{"compound": "GaInPtYb", "space_group": "Cmc21", "system": "(010) face", "method": "r²SCAN", "adsorption energy of the undissociated H2 molecule with the r²SCAN meta-GGA [eV]": -0.13}
{"compound": "NiZnAs", "space_group": "F-43m", "system": "(210) surface", "method": "r²SCAN", "adsorption energy of the undissociated H2 molecule with the r²SCAN meta-GGA [eV]": -0.29}
{"compound": "Sc4Se5", "space_group": "I4/m", "system": "(001) face", "method": "r²SCAN", "adsorption energy of the undissociated H2 molecule with the r²SCAN meta-GGA [eV]": -0.16}
{"compound": "Zr7N8", "space_group": "P-1", "system": "(-212) surface", "method": "r²SCAN", "adsorption energy of the undissociated H2 molecule with the r²SCAN meta-GGA [eV]": -0.13}
{"compound": "Zr6CrBr12", "space_group": "R-3", "system": "(10-11) face", "method": "r²SCAN", "adsorption energy of the undissociated H2 molecule with the r²SCAN meta-GGA [eV]": -0.10}
{"compound": "Nb4SrNa3O12", "space_group": "Im-3", "system": "(110) face", "method": "r²SCAN", "adsorption energy of the undissociated H2 molecule with the r²SCAN meta-GGA [eV]": -0.18}
{"compound": "SnTm2S4", "space_group": "Fd-3m", "system": "(111) face", "method": "r²SCAN", "adsorption energy of the undissociated H2 molecule with the r²SCAN meta-GGA [eV]": -0.23}
{"compound": "Y5Ru2Rh2", "space_group": "I4/mmm", "system": "(001) surface", "method": "r²SCAN", "adsorption energy of the undissociated H2 molecule with the r²SCAN meta-GGA [eV]": -0.12}
{"compound": "PdCaAs", "space_group": "I41md", "system": "(116) face", "method": "r²SCAN", "adsorption energy of the undissociated H2 molecule with the r²SCAN meta-GGA [eV]": -0.25}
{"compound": "Bi5Sc9O5", "space_group": "C2/m", "system": "(001) face", "method": "r²SCAN", "adsorption energy of the undissociated H2 molecule with the r²SCAN meta-GGA [eV]": -0.15}
{"compound": "Al5Cr2V5O18", "space_group": "P-1", "system": "(001) surface", "method": "r²SCAN", "adsorption energy of the undissociated H2 molecule with the r²SCAN meta-GGA [eV]": -0.34}
{"compound": "YSc7O12", "space_group": "C2/c", "system": "(111) surface", "method": "r²SCAN", "adsorption energy of the undissociated H2 molecule with the r²SCAN meta-GGA [eV]": -0.14}
{"compound": "TiSc3As4", "space_group": "R-3m", "system": "(01-18) face", "method": "r²SCAN", "adsorption energy of the undissociated H2 molecule with the r²SCAN meta-GGA [eV]": -0.17}
{"compound": "Mo2TaO6", "space_group": "P42/mnm", "system": "(110) face", "method": "r²SCAN", "adsorption energy of the undissociated H2 molecule with the r²SCAN meta-GGA [eV]": -0.42}
{"compound": "V2LaSr5O7N3", "space_group": "P21", "system": "(101) face", "method": "r²SCAN", "adsorption energy of the undissociated H2 molecule with the r²SCAN meta-GGA [eV]": -0.18}
{"compound": "Ca2Ta2O7", "space_group": "Fd-3m", "system": "(211) surface", "method": "r²SCAN", "adsorption energy of the undissociated H2 molecule with the r²SCAN meta-GGA [eV]": -0.14}